Q: What does HSE06 give for a Sc–In defect pair ($\mathrm{Sc_{Hf}}$–$\mathrm{In_{Hf}}$) in m-HfO$_2$ (charge -1, spin 1/2, about C1 symmetry, nucleus: Hf with 7 O at 2.05 to 2.25 Å, 2.1 Å from the atom with the most spin) (remark: a lower, rearranged state exists; the isotropic part lacks core polarization)?
A: The isotropic hyperfine coupling constant of ¹⁷⁷Hf is -18.3 MHz and the ¹⁷⁷Hf anisotropic hyperfine parameter b (A∥ = a + 2b) is -0.74 MHz.